DFT results

At the DFT (r2SCAN) level, polar orthorhombic (Pca21) ZrO2 with La on 3.12% of the cation sites and F on 1.56% of the anion sites (no applied stress, one SQS realization with cell contents Zr31LaO63F) shows a ⟨ε^S⟩, static relative permittivity of 26.3, a clamped static relative permittivity along a (long axis) of 22.1, an ε_22^S (static) of 28.4 and an ε_33^S (static, polar axis c) of 28.3.
At the r²SCAN+rVV10 level, Hf0.5Zr0.5O2 (polar orthorhombic, No. 29) doped with Sc and Ta on 6.25% and 6.25% of the cation sites respectively (no applied stress, one SQS realization with cell contents Hf14Zr14Sc2Ta2O64) shows a ⟨ε^S⟩, static relative permittivity of 23.3, a clamped static relative permittivity along a (long axis) of 20.4, an ε_22^S (static) of 25.2 and an ε_33^S (static, polar axis c) of 24.1.